DFT results

rev-vdW-DF2 predicts that the reaction HI* → H* + I* on Mo(110) precovered with 2.3 (Cp) per nm² (periodic surface cell of 1.75 square nanometres) (remark: the saddle is mainly another motion than the bond's breaking) has a d_TS(I-H), breaking bond of 1.92 Å, a magnitude of the TS imaginary frequency with the slab atoms held fixed of 147 cm^-1, a net charge on the adsorbate at the saddle point (Bader partitioning) of -0.38 e and a zero-point energy correction to the forward activation energy of -0.04 eV.